| Formula | Symmetry | System | Method | Remark | Electric quadrupole interaction constant eQV_zz/h of O-17 [MHz] |
|---|---|---|---|---|---|
| alpha-quartz SiO2 | - | substitutional antimony on the silicon site (SbSi), charge 0, spin 1/2, about C1 symmetry, nucleus: O with 1 Si at 1.63 Å and 1 Sb at 1.99 Å, 1.99 Å from the atom with the most spin | PBEsol on HSE06 geometries | the sign means little, as η is near 1 | 4.54 |
| monoclinic HfO2 | P21/c | interstitial Fe, charge +1, spin 3/2, about Ci symmetry, nucleus: O with 1 Fe at 2.01 Å and 3 Hf at 2.09 to 2.18 Å, 2.01 Å from the atom with the most spin, mean of 2 alike | PBEsol on HSE06 geometries | the sign means little, as η is near 1 | -1.62 |